Simulation summary

- Pa₄Ge₃ [I4̄3d]: GGA-PBEsol magnetic moment per atom 0.00 Bohr magnetons per atom